Simulation summary

r²SCAN predicts that AuCu4Y (No. 216) has an absorption cross section per unit volume of a small sphere in water from 400 to 700 nm of 16 μm²/μm³ and an absorption cross section per unit volume of a small sphere in water from 700 to 1350 nm of 9.5 μm²/μm³.
r²SCAN gives Pt2MoV (No. 123) a plasma frequency of 4.91 eV, a root-mean-square Fermi velocity of 4.40 ×10⁵ m/s, a bulk resistivity × electron mean free path of 10.6 ×10⁻¹⁶ Ω m², a smallest intraband plasma frequency of 4.61 eV, a maximum plasma frequency of 5.46 eV and a best-axis ρλ of 9.71 ×10⁻¹⁶ Ω m².